When the (001) face of monoclinic Ba₂Mg₂ScBi₄ in C2/m (21.6 Å film) is calculated with DFT-r2SCAN, the work function is 2.6 eV.